## A15 V₃Sb (space group Pm3̄n, no. 223)
PET-OMat-S (machine-learned potential) results
remark: without LO-TO splitting
highest phonon wavenumber at q = 0 (without LO–TO splitting): 266 cm-1

## BaSr₃Cl₄F₄ (space group I4mm, no. 107)
SevenNet-0 (machine-learned potential) results
remark: without LO-TO splitting
highest phonon wavenumber at q = 0 (without LO–TO splitting): 258 cm-1

## HfInZn (space group P4/nmm)
DFT-PBEsol results
remark: without LO-TO splitting
highest phonon wavenumber at q = 0 (without LO–TO splitting): 156 cm-1

## V₅Ir (space group Cmmm, no. 65)
hybrid DFT (HSE06) results
remark: without LO-TO splitting
highest phonon wavenumber at q = 0 (without LO–TO splitting): 332 cm-1

## Mg₄InGaNb₂N₈ (space group Pm, no. 6)
DFT (r2SCAN) results
remark: without LO-TO splitting
highest phonon wavenumber at q = 0 (without LO–TO splitting): 816 cm-1

## NbMo5 (space group P4/mmm)
PET-MAD-S 1.6 (machine-learned potential) results
remark: without LO-TO splitting
highest phonon wavenumber at q = 0 (without LO–TO splitting): 230 cm-1

## In₂Sb₂S₃Se₃ (space group R3m, no. 160), -2% biaxial strain in the (0001) plane
rVV10 results
remark: without LO-TO splitting
highest phonon wavenumber at q = 0 (without LO–TO splitting): 267 cm-1

## MoGeO2 (space group R-3m), -1% uniaxial strain along [11-20]
DFT (r2SCAN) results
remark: without LO-TO splitting
highest phonon wavenumber at q = 0 (without LO–TO splitting): 589 cm-1